1. K2Se5 (space group C2/m): r2SCAN lattice constant a 10.53 Å, lattice constant b 8.328 Å, lattice constant c 5.168 Å
2. Fe2Ir3Zn (101) surface (space group P4/mmm), t_film = 10.4 Å: HSE06 (remark: doubtful: it includes the strain energy of another functional's geometry) surface energy 2.21 J/m2
3. CaFe2Si2 (space group I4/mmm): PBEsol net magnetic moment 0.27 μB/atom
4. Cu2GaAl3 (space group P-4m2): r2SCAN+SOC (remark: doubtful) density of states within about 0.4 eV of the Fermi level 0.293 states/eV per atom
5. Hf3Rh2CuGaAl2 (space group Cm), neutral Hf vacancy (site 2 of 2), 27-atom cell: HSE06 density of states within about 0.4 eV of the Fermi level 0.379 states/eV per atom
6. PtAgCuAl9 (space group P4mm), neutral Al antisite on the Pt site (AlPt), 48 atoms per supercell, pure elements as reference: r2SCAN formation energy 1.76 eV
7. BaAu2 (space group I4_1/amd): r2SCAN+SOC density of states within about 0.2 eV of the Fermi level 0.398 states/eV per atom
8. TaWCr2 (space group Fm-3m), Fe incorporated on the Cr sublattice (FeCr), 1-in-16 replacement: AM05 substitution energy -0.04 eV
9. Zr2Sn3Se10 (space group C2/m), neutral vacant Sn site (VSn) (site 2 of 2), 30-atom supercell: revTPSS (remark: doubtful: the cell, or its vacuum, may be too small for this result) theoretical widest gap near the Fermi level 0.754 eV, theoretical gap between filled and empty levels 0.754 eV
10. CuZnAs (0001) surface (space group P-3m1), t_film = 14.4 Å: r2SCAN density of states within about 0.2 eV of the Fermi level 0.402 states/eV per atom
11. ScSbSe2Te, neutral vacant Te site (VTe) (next to 3 Sb) in a sheet, 30-atom supercell: r2SCAN (remark: doubtful) ionization energy 4.99 eV
12. CoNiCu2 (space group P3m1), neutral vacant Co site (VCo), 36-atom supercell: PBEsol density of states within about 0.4 eV of the Fermi level 0.849 states/eV per atom, spin polarisation near the Fermi level -55.49 %, net spin moment of the cell 18.72 μB, largest spin moment on one atom 1.719 μB